Calculations on the reaction Si-C + HBr → Si-Br + H-C of one molecule with one Si-C bond in amorphous hydrogenated silicon carbonitride (a-SiCN:H) containing 39 at.% hydrogen (Si₃₆N₂₂C₂₈H₅₄ model) (at one 1.92 Å bond picked for a low transition state, with the attacked Si bonded to 2 N and 2 C, and the leaving C to 1 H and 3 Si at angles of 93°, 102° and 146° to the bond) with r2SCAN+rVV10 (remark: this method missed its lab check on reaction energies; the glass is a bond-switching model) yield a free energy of reaction (each gas at 1 bar, 25 °C) of -0.36 eV, a free energy of reaction (each gas at 1 bar, 400 °C) of 0.25 eV and a free energy of reaction (each gas at 1 bar, 900 °C) of 1.03 eV.